{"compound": "rhombohedral Ga₂O₃(0001)/rhombohedral InF₃(0001) junction", "method": "r2SCAN+rVV10", "W_sep [J m-2]": 1.28, "minimum distance across the interface d_min [Å]": 1.93, "potential step due to the interface dipole [eV]": -0.25}